We ran harmonic transition-state theory on rev-vdW-DF2 on the reaction Ru(CH2CHCHCH2)(PhEt)* → Ru(cyclo[C(CH2CH2)CHCHCHCHCH])(CH2CHCHCH2)* + H* on Ru(10-15) precovered with 5.9 CO per nm² (1.69 nm² cell, PhEt: ethylbenzene) (remark: this method missed its lab check on clean surfaces' barriers; any barrier to entering the layer is left out; may be too fast, as any rise to the separated fragments isn't counted) and found that its decadic logarithm of the reactive sticking coefficient at 300 °C in the absence of blocking by the layer is 0.0.